{"formula": "Mo in place of one N atom in the top plane of the N-terminated ε-TaN(10-11) surface", "case": "Mo relaxes off the site", "xc": "r2SCAN+rVV10 on rescaled rev-vdW-DF2 geometries", "remark": "the same calculation in rev-vdW-DF2 missed its lab check on pure metals; reference state: metastable, as a structure with a displaced host atom lies over 1 eV lower", "segregation energy (from the like site 4.8 Å deep, negative if this site is favored) [eV]": -5.40}
{"formula": "Al3Sc", "sg": "Pm-3m", "case": "Ta on Al's site at the coherent twin boundary on (111), a mirror twin", "xc": "PBEsol on rescaled r2SCAN geometries (VASP)", "remark": "not checked against measurements", "segregation energy (on the site nearest the fault plane, negative if bound) [eV]": -0.024, "segregation energy (on the lowest site near the fault, negative if bound) [eV]": -0.072}